Within HSE06 hybrid DFT, Se on As's site next to a vacancy of Ga in zinc-blende GaAs [F-43m] (charge -1, spin 1/2, about Cs symmetry, nucleus: As with 4 Ga at 2.45 to 2.47 Å, 4.16 Å from the atom with the most spin, mean of 2 alike) (remark: probably depends on the cell's size; rough, as it's sensitive to the k-mesh) is found to have a quadrupole coupling eQVzz/h of ⁷⁵As of 9.84 MHz and a field-gradient asymmetry η of 0.11.